Computed values

According to r²SCAN, Al-site Ga in tetragonal KNaAl2Si2 (P4mm) (1 in 16) has a cell length a of 4.164 Å, a unit-cell edge length c of 8.072 Å, an average distance from the dopant site to its 4 nearest neighbors of 2.577 Å and a relative change in mean atomic volume of 0.006 %.
At the r²SCAN level, trigonal SnSi3C2Ge2 (P3m1) shows a cell length a of 3.605 Å and a unit-cell edge length c of 24.07 Å.
According to r²SCAN, tetragonal SrLaSi4 (I-4m2) has a cell length a of 4.449 Å and a unit-cell edge length c of 13.59 Å.
At the r²SCAN level, Sn substituting for Se in chalcopyrite CuAlSe2 (I-42d) (1 in 16) shows a cell length a of 5.602 Å, a unit-cell edge length c of 11.21 Å, an average distance from the dopant site to its 4 nearest neighbors of 2.590 Å and a relative change in mean atomic volume of 1.680 %.
According to r²SCAN, rhombohedral BaMg2As2O8 (R-3) has a cell length a of 5.005 Å and a unit-cell edge length c of 23.40 Å.
At the r²SCAN level, I substituting for Cl in AgBi2Se3Cl (P21/m) (1 in 4) shows a cell length a of 8.214 Å, a unit-cell edge length b of 4.148 Å, a unit-cell edge length c of 11.30 Å, an average distance from the dopant site to its 2 nearest neighbors of 3.234 Å and a relative change in mean atomic volume of 2.785 %.
At the HSE level, rhombohedral CsIBr2 (cesium dibromoiodate(I)) (R-3m) shows a cell length a of 6.706 Å, a unit-cell edge length c of 13.12 Å, a volumetric mass density of 4.090 g/cm^3, an average distance from each atom to its closest neighbor of 2.989 Å and a separation of the closest pair of atoms of 2.696 Å. In experiments on CsIBr2 (orthorhombic, Pnma), the density is 4.2 g/cm³.
At the r²SCAN level, Ca-site Cd in rhombohedral SrCaPI (R3m) (1 in 7) shows a cell length a of 4.407 Å, a unit-cell edge length c of 22.95 Å, an average distance from the dopant site to its 3 nearest neighbors of 2.604 Å and a relative change in mean atomic volume of -0.434 %.
According to r²SCAN, Si-site As in ThSi2-type yttrium disilicide (1 in 20) has a cell length a of 3.995 Å, a unit-cell edge length c of 14.59 Å, an average distance from the dopant site to its 3 nearest neighbors of 2.520 Å and a relative change in mean atomic volume of 1.192 %.
At the r²SCAN level, monoclinic Ba3Sc2Bi4 (C2/m) shows a cell length a of 15.81 Å, a unit-cell edge length b of 4.958 Å and a unit-cell edge length c of 10.81 Å.
At the HSE level, tetragonal VOF (vanadium(III) oxyfluoride) (P41212) shows a cell length a of 4.642 Å, a unit-cell edge length c of 6.098 Å, a volumetric mass density of 4.345 g/cm^3, an average distance from each atom to its closest neighbor of 1.941 Å and a separation of the closest pair of atoms of 1.882 Å. When VOF (rutile, P42/mnm) is measured, the density is 4.41 g/cm³ (X-ray density, X-ray cell).
At the HSE level, hexagonal SrNiO3 (strontium nickelate) (P63mc) shows a cell length a of 5.399 Å, a unit-cell edge length c of 4.775 Å, a volumetric mass density of 5.352 g/cm^3, an average distance from each atom to its closest neighbor of 1.997 Å and a separation of the closest pair of atoms of 1.840 Å.
At the r2SCAN+D3(BJ) level, trigonal TiSn2S6 (P-31m) shows a cell length a of 6.239 Å and a unit-cell edge length c of 5.868 Å.
At the r²SCAN level, Ga-site Si in orthorhombic CaMg5Ga2 (Immm) (1 in 6) (remark: doubtful: the k-mesh, or the interpolation on it, may be too coarse) shows a cell length a of 4.311 Å, a unit-cell edge length b of 8.235 Å and a unit-cell edge length c of 10.30 Å.
According to r²SCAN, Si-site Mn in monoclinic Pt3Si (C2/m) (1 in 8) has a cell length a of 7.770 Å, a unit-cell edge length b of 7.820 Å, a unit-cell edge length c of 5.423 Å, an average distance from the dopant site to its 6 nearest neighbors of 2.591 Å and a relative change in mean atomic volume of 0.115 %.
According to r²SCAN, Pd substituting for Pt in SrPtAl6 (P4/mmm) (1 in 4) has a cell length a of 4.338 Å, a unit-cell edge length c of 8.487 Å, an average distance from the dopant site to its 8 nearest neighbors of 2.578 Å and a relative change in mean atomic volume of 0.003 %.